Simulation summary

When ordered Zr<sub>0.25</sub>Ti<sub>0.75</sub>Si<sub>2</sub> (C222, No. 21) (+2% uniaxial strain along [100]) is calculated with PBEsol, the density of states within about 0.4 eV of the Fermi level is 0.350 states/eV per atom, the energy relative to the unstrained cell is 5.146 meV/atom and the uniaxial stress, positive in tension is 5.913 GPa.
When PbSi<sub>2</sub>S (Cm, No. 8) (at 1.5 GPa) is calculated with LDA, the density of states within about 0.4 eV of the Fermi level is 0.317 states/eV per atom.
We ran AM05 on MgCr<sub>4</sub>O<sub>8</sub> (F-43m, No. 216) (spins alternating (001) planes) (remark: doubtful) and found that its density of states within about 0.4 eV of the Fermi level is 0.640 states/eV per atom.
When η-Fe<sub>5</sub>Si<sub>3</sub> (-3.6% biaxial strain in the (0001) plane) is calculated with PBEsol, the density of states within about 0.4 eV of the Fermi level is 0.900 states/eV per atom, the spin polarisation near the Fermi level is -20.03 %, the largest spin moment on one atom is 1.497 μB, the energy relative to the unstrained cell is 42.40 meV/atom and the mean in-plane stress, positive in tension is -16.87 GPa. In experiments on unstrained Fe5Si3 (Mn5Si3 type, P63/mcm), the ordered moment is 1.05 μB (for Fe, one of two inequivalent Fe sites).
When Au<sub>2</sub>CuIn<sub>3</sub>Sn<sub>6</sub> (P3m1, No. 156) (+0.8% biaxial strain in the (0001) plane) is calculated with PBEsol, the density of states within about 0.4 eV of the Fermi level is 0.446 states/eV per atom and the mean in-plane stress, positive in tension is 0.712 GPa.
We ran LDA on CoPtNi6Si8 (Pm) and found that its density of states within about 0.4 eV of the Fermi level is 0.279 states/eV per atom.
We ran LDA on VMo<sub>2</sub>N<sub>3</sub> (P-6m2, No. 187) (+2.4% biaxial strain in the (11-20) plane) and found that its density of states within about 0.4 eV of the Fermi level is 0.507 states/eV per atom.
When HfZr<sub>2</sub>TiS<sub>8</sub> (R3m, No. 160) is calculated with PBEsol, the density of states within about 0.4 eV of the Fermi level is 0.314 states/eV per atom.
When Ba<sub>2</sub>CaTa<sub>3</sub>O<sub>9</sub> (P4/mmm, No. 123) is calculated with PBEsol (remark: doubtful), the density of states within about 0.4 eV of the Fermi level is 0.224 states/eV per atom.
When RuNi3Si8 (C2/m) (at 4.5 GPa) is calculated with PBEsol, the density of states within about 0.4 eV of the Fermi level is 0.209 states/eV per atom.
When Fe<sub>7</sub>CoPdNi<sub>5</sub> (P4mm, No. 99) (-1.5% biaxial strain in the (001) plane, other dimensions held) is calculated with PBEsol, the density of states within about 0.4 eV of the Fermi level is 0.943 states/eV per atom, the spin polarisation near the Fermi level is -19.06 %, the largest spin moment on one atom is 2.590 μB, the energy relative to the unstrained cell is 6.956 meV/atom and the mean in-plane stress, positive in tension is -6.577 GPa.
When Nb<sub>2</sub>Mo<sub>2</sub>Se<sub>5</sub>Te<sub>3</sub> (P3m1, No. 156) is calculated with optB88-vdW, the density of states within about 0.4 eV of the Fermi level is 0.461 states/eV per atom and the largest spin moment on one atom is 0.004 μB.